DFT results

Crystal	Space group	System	Theory	Electronic density of states near the Fermi level (within about 0.4 eV) [states/eV per atom]
Hf5 Rh4 Zn1	P4/mmm, tetragonal	point defect Nb_{Hf} (site 1 of 3), 1 in 20	PBEsol	0.762